Sb(NH3)Cl5 in Cm, monoclinic / optB86b-vdW / ΔEf -0.57 eV per atom